Computed values

With DFT (r2SCAN), we obtain for Mg5Sb4O15 in P1 a formation energy from the elements of -2.1 eV per atom.
With r2SCAN+rVV10, we obtain for Ta14W14O76Te in R3 a calculated density of 6.52 g/cm^3, a formation energy with respect to competing phases of 77 meV atom⁻¹ and a cohesive energy Ec of 6.89 eV per atom.